* TaMnB4 (P6/mmm, No. 191): r2SCAN meta-GGA electronic density of states N(E_F) with SO coupling 0.28 per eV per atom, atomisation energy per atom including spin-orbit effects 6.43 eV atom⁻¹
* Ti2TaPd3 (Cmmm): r2SCAN meta-GGA electronic density of states N(E_F) with SO coupling 0.79 per eV per atom